First-principles data

TaZn2 (space group Cmmm, no. 65) was studied in PBEsol, where its lattice constant a equals 3.751 Å, its lattice constant b equals 12.11 Å, its lattice constant c equals 3.960 Å, its density equals 11.51 g/cm³ and its mean distance to the nearest neighbour equals 2.724 Å. Within PBE, TiVO4 (space group I-4m2, no. 119) is found to have a lattice constant a of 3.767 Å, a lattice constant c of 9.566 Å, a density of 3.984 g/cm³, a mean distance to the nearest neighbour of 1.927 Å, a shortest distance from O to its first shell of neighbours of 1.919 Å and a longest distance from O to its first shell of neighbours of 2.022 Å.